1. Pb2TiZrO6 (space group Amm2, #38): MACE-MPA-0 (machine-learned potential) (remark: doubtful: it relaxed to a cell whose proportions differ from the given one's by over 8%) softest optical mode frequency at q = 0 (negative if unstable) 36.82 cm⁻¹
2. SnSSe, sheet, -0.75% in-plane uniaxial strain perpendicular to the shortest lattice vector: PBE (remark: doubtful) CBM depth below vacuum 5.5 eV